{"formula": "SiHBr2 adsorbate on NbSi2(10-12), Si-terminated", "xc": "rev-vdW-DF2", "remark": "some starts fell apart, so it may be short-lived", "minimum adsorbate–surface Si–Nb distance [Å]": 2.63, "nearest-neighbour distance from adsorbate Si to surface Si [Å]": 2.72, "minimum adsorbate–surface H–Nb distance [Å]": 1.95, "maximum Br–Si bond distance in the adsorbate [Å]": 2.33, "Si–H bond length in the adsorbate [Å]": 1.63}